DFT results

With r²SCAN+U, we obtain for columbite cobalt niobate a hydrostatic pressure coefficient of the energy gap of -27.7 meV/GPa, a computed hydrostatic deformation potential of the gap (dE_g/dlnV) of 4.46 eV, a computed change in the smallest direct energy gap per unit volumetric strain of 4.27 eV, a slope of ln(magnetic moment) vs. ln(volume) of -0.02 and a hydrostatic bulk modulus of 161 GPa. With DFT-r2SCAN, we obtain for AlAs2Sc6Se3 in C2/m a Vzz(Al) of 2.33 ×10²¹ V/m², an electric field gradient asymmetry η at the aluminum nucleus of 0.36, an Al quadrupolar coupling constant CQ (absolute value) of 8.25 MHz, a highest Al NQR frequency of 2.42 MHz, a Vzz(As) of -0.79 ×10²¹ V/m² and an electric field gradient asymmetry η at the arsenic nucleus of 0.77. Calculations on AuBa2Si2 in C2/m with DFT-r2SCAN yield a C46 of 4.2 GPa. Calculations on NaAg2AcCl6 in R3 with r²SCAN+rVV10 yield an energy spacing of the two uppermost valence bands of 0.00 eV. Calculations on Cl6InKPb in P-31c with r²SCAN+rVV10 yield a DOS-weighted average of E − E_VBM over occupied In 5s states of -6.22 eV, a number of 5p electrons per indium atom in filled states of 1.4, a number of 3p electrons per chlorine atom in filled states of 5.5 and a DOS-weighted average of E − E_VBM over occupied Cl 3p states of -1.56 eV. Calculations on C4IrSc3 in C2/m with DFT-r2SCAN yield a bare intraband plasma frequency ħω_p of 2.14 eV, a lowest unscreened intraband plasma energy over electric-field directions of 1.33 eV, an energy of the lowest-lying plasmon of 14.03 eV, an absorptance averaged over the solar spectrum in the opaque limit of 56 %, a visible light transmittance of a 10 nm film of 31 % and a width of the photon-energy range with hyperbolic dispersion of 0.06 eV. Calculations on Ru2Sc4SnZn in R-3m with DFT-r2SCAN yield a number of 5s electrons per tin atom in filled states of 1.4, a barycentre of the filled part of the Sn 5s band referenced to the Fermi energy of -8.26 eV, a number of 5p electrons per tin atom in filled states of 3.2 and a barycentre of the filled part of the Sn 5p band referenced to the Fermi energy of -3.05 eV. Calculations on Bi3MnNa4Se8 in R-3m with r²SCAN+rVV10 yield a Fermi-level DOS projected onto Bi 6s orbitals (per eV per Bi atom) of 0.019, a Fermi-level DOS projected onto Bi 6p orbitals (per eV per Bi atom) of 0.012, a Fermi-level DOS projected onto Mn 3d orbitals (per eV per Mn atom) of 0.71 and a Fermi-level DOS projected onto Se 4p orbitals (per eV per Se atom) of 0.35.